Calculated properties

Ru2Co3NiAl6 (Pmmm), Ga substituting for Al (next to 6 Al, 4 Co, 2 Ni and 2 Ru), 1 in 12 by GGA-PBEsol => density of states within about 0.4 eV of the Fermi level 0.476 states/eV per atom, spin polarisation near the Fermi level 0.87 %, net spin moment of the cell 0.262 μB, largest spin moment on one atom 0.167 μB
rock salt gallium monotelluride, Cd substitutional on Ga, 1 in every 16 substituted by HSE06 => density of states within about 0.4 eV of the Fermi level 0.337 states/eV per atom
MnCo4Ga3 (R-3m), Al substituting for Ga (14-fold site), 1 in 12 by GGA-PBEsol => density of states within about 0.4 eV of the Fermi level 0.621 states/eV per atom, net spin moment of the cell 18.01 μB, largest spin moment on one atom 2.941 μB
cubic VMg2O4 (Fd-3m), Cu substitutional on Mg, 1 in every 8 substituted by r²SCAN => density of states within about 0.4 eV of the Fermi level 0.289 states/eV per atom, spin polarisation near the Fermi level 99.89 %, net spin moment of the cell 3 μB, largest spin moment on one atom 0.925 μB
tetragonal In2ZrSc9 (P4/mmm), Hf substitutional on Sc (site 2 of 4), dopant: Hf, 5.56% by GGA-PBEsol => density of states within about 0.4 eV of the Fermi level 1.308 states/eV per atom
monoclinic Ni3RhGe4 (Pm) by r²SCAN => density of states within about 0.4 eV of the Fermi level 0.308 states/eV per atom
WMoRu4Ir2 (Amm2), neutral Ir vacancy, 32-atom cell by r²SCAN => density of states within about 0.4 eV of the Fermi level 0.735 states/eV per atom
orthorhombic Co2Hf3Ge3 (Cmcm) by SOGGA => density of states within about 0.4 eV of the Fermi level 0.692 states/eV per atom
CaCu6Sb4 (P3), neutral Ca-on-Sb antisite (9-fold site), 33-atom cell by HSE06 => density of states within about 0.4 eV of the Fermi level 0.287 states/eV per atom
CoPt3 (Pm-3m), Be substituting for Co, 1 in 8 by r²SCAN => density of states within about 0.4 eV of the Fermi level 0.789 states/eV per atom, spin polarisation near the Fermi level -16.49 %, largest spin moment on one atom 2.277 μB
monoclinic Pt10GeSi4 (C2/m) by BEEF-vdW => density of states within about 0.4 eV of the Fermi level 0.287 states/eV per atom
trigonal Nb2ZrHfN4 (P3m1), neutral Hf vacancy, cell size N_atoms = 32 by HSE12s => density of states within about 0.4 eV of the Fermi level 0.251 states/eV per atom
orthorhombic Zn5Ba (Cmcm), Au substitutional on Zn (site 2 of 3), 1 in every 20 substituted by rVV10 => density of states within about 0.4 eV of the Fermi level 0.422 states/eV per atom
A15 PbNb3 by GGA-PBEsol => density of states within about 0.4 eV of the Fermi level 1.165 states/eV per atom
Ba3Hf3As5P (Cm) by r²SCAN+rVV10 => density of states within about 0.4 eV of the Fermi level 0.153 states/eV per atom, energy of mixing from BaHfAs2 and BaHfP2 in the R-3m structure 1.357 meV/atom
rhombohedral Zr2NaAsTe2 (R-3m) by MS0 => density of states within about 0.4 eV of the Fermi level 0.289 states/eV per atom
trigonal Cu2FeSr3O9 (P-3) by LDA => density of states within about 0.4 eV of the Fermi level 0.614 states/eV per atom, spin polarisation near the Fermi level -14.80 %, largest spin moment on one atom 2.341 μB
rhombohedral Sn2Si4CGe5 (R3) by r²SCAN => density of states within about 0.4 eV of the Fermi level 0.099 states/eV per atom
Cu3Au-type SnNi3, Al substitutional on Sn, 1 in every 8 substituted by r²SCAN => density of states within about 0.4 eV of the Fermi level 0.835 states/eV per atom
orthorhombic LaLiGe2 (Pnma) by AM05 => density of states within about 0.4 eV of the Fermi level 0.295 states/eV per atom
CaSn2 (R-3m), In substituting for Sn (6-fold site), 6.25% In by r²SCAN+SOC => density of states within about 0.4 eV of the Fermi level 0.124 states/eV per atom
rhombohedral Ta6C3N (R3) by OFR2 => density of states within about 0.4 eV of the Fermi level 0.390 states/eV per atom
Pt7Cu (Fm-3m), Zr substituting for Cu, 1 in 4 by HSE06 (remark: doubtful) => density of states within about 0.4 eV of the Fermi level 0.826 states/eV per atom
orthorhombic Ag5PdBa6 (Cmmm) by HISS => density of states within about 0.4 eV of the Fermi level 0.702 states/eV per atom